Simulation summary

We ran PBEsol on BaSr3O4 (Pm-3m) and found that its mean atomic volume is 17.9 Å3/atom.